* Co₆Mn₆Hf in Immm, no. 71: r²SCAN bare plasma frequency ωpl 3.86 eV, root-mean-square Fermi velocity 3.44 ×10⁵ m/s, product of electrical resistivity ρ and carrier mean free path λ 14.8 ×10⁻¹⁶ Ω m², lowest Drude plasma frequency 3.44 eV, largest principal plasma frequency 4.23 eV, resistivity scaling figure of merit ρλ for the best axis 12.5 ×10⁻¹⁶ Ω m²
* AgIn3Se5 in P1: r2SCAN+rVV10 electron density-of-states effective mass 0.12 m₀, Nc at 300 K 1e+18 per cm³, gap to the next-higher conduction band 2.45 eV, effective hole mass 0.70 m₀, mdh* 1.2 m₀, NV (300 K) 3.2e+19 per cm³
* PaRbOS₂ in P2₁/m, no. 11: r2SCAN+rVV10 computed Eg 2.52 eV
* InMn₃Sb₅ in P6/mmm, no. 191: r²SCAN net magnetic moment μ 0.00 μ_B/atom
* MgCa₂Cl₆ in C2/m, no. 12: r2SCAN+rVV10 mean Bader atomic volume of calcium 13.0 Å^3, mean Bader atomic volume of magnesium 5.7 Å^3, mean Bader atomic volume of chlorine 33.3 Å^3
* magnesium bromide in P3̄m1, no. 164: r2SCAN+rVV10 magnitude of e²qQ/h at the Br site 24.7 MHz, Br NQR frequency ν_NQR (highest line) 12.4 MHz
* Zr2As5 in Cmcm: r2SCAN+rVV10 reflectance dip wavelength 720 nm, reflectivity at the dip 50 %
* Co2HfGe in Fm-3m: r²SCAN magnetic moment on the cobalt atom 1.19 μ_B, magnetic moment on the hafnium atom -0.13 μ_B, magnetic moment on the germanium atom 0.04 μ_B
* AlGaNi₆ in P4/mmm, no. 123: r²SCAN bulk modulus K 203 GPa
* Sb2(PO4)3 in R-3: r²SCAN n(Sb 5s) per atom summed over filled states 1.0, Sb 5s-band center vs. VBM (occupied states) -9.40 eV, n(Sb 5p) per atom summed over filled states 1.1, Sb 5p-band center vs. VBM (occupied states) -8.37 eV, n(P 3p) per atom summed over filled states 1.0, P 3p-band center vs. VBM (occupied states) -7.37 eV
* Pt₃MgY₂Si₄ in P4̄m2, no. 115: r²SCAN g(EF) 0.27 per eV per atom
* anti-CdCl2-type cesium oxide in R3̄m, no. 166: r2SCAN+rVV10 magnitude of e²qQ/h at the O site 0.157 MHz, O NQR frequency ν_NQR (highest line) 0.047 MHz
* Ru₂Ba₂Ge₂C in C2/m, no. 12: r²SCAN n(Ge 4p) per atom summed over filled states 3.2, centroid of the occupied Ge 4p PDOS (EF = 0) -2.45 eV, n(C 2p) per atom summed over filled states 3.1, centroid of the occupied C 2p PDOS (EF = 0) -3.81 eV
* Pt₂NiCo in P4/mmm, no. 123: r²SCAN unscreened Drude plasma frequency ħω_p 6.57 eV, unscreened plasma energy (minimum over polarisation directions) 6.12 eV, plasmonic figure of merit −ε′/ε″ at 633 nm 0.21, solar absorptivity of the opaque material 32 %, daylight transmittance of a 10 nm film 15 %, hyperbolic bandwidth 0.00 eV
* ZrMg₁₄Sc in P4/mmm, no. 123: r²SCAN colour parameter L* 87, CIELAB a* 2, b* (CIELAB color) 2, CIELAB chroma 3
* Pt₃LaB in P4mm, no. 99: r²SCAN 450 nm reflectance 54 %, 550 nm reflectance 56 %, 633 nm reflectance 62 %, 650 nm reflectance 61 %
* MgTa₂P₆O₂₁ in P2₁/c, no. 14: r²SCAN formation enthalpy -2.62 eV/atom
* SnNiY in P6̄2m, no. 189: r²SCAN colour parameter L* 75, CIELAB a* 8, b* (CIELAB color) 1, CIELAB chroma 8
* UPb₂S₄Br in C2/m, no. 12: r2SCAN+rVV10 net magnetic moment μ 0.00 μ_B/atom
* SrFe2(P2O7)2 in P-1: r2SCAN+U elastic modulus c45 12.6 GPa, elastic modulus c46 5.5 GPa, elastic modulus c56 6.6 GPa
* LiRb₂PSe₄ in Fddd, no. 70: r2SCAN+rVV10 shifted to the HSE06 gap computed absorption onset energy minus bandgap 0.29 eV, absorption threshold for vertical transitions at α = 10 μm⁻¹ 4.08 eV, 589 nm absorption coefficient due to k-conserving transitions 0.00 per μm, η_max of an ideal 0.5 μm thick solar cell (direct transitions only) 5.3 %
* Ti2Sb in Pnma, 121Sb Mössbauer spectrum: r²SCAN δIS (Sb, rel. to InSb) 2.26 mm/s, Mössbauer quadrupole coupling of antimony -2.15 mm/s, EFG Vzz (Sb) 4.91 ×10²¹ V/m², (Vxx − Vyy)/Vzz at the Sb site 0.69
* Ba2ScMoO6 in P42/mnm: r2SCAN+U CBM effective mass 0.82 m₀
* ReK₂Rb₃O₆ in C2/m, no. 12: r²SCAN magnitude of e²qQ/h at the Re site 23.6 MHz, Re NQR frequency ν_NQR (highest line) 6.96 MHz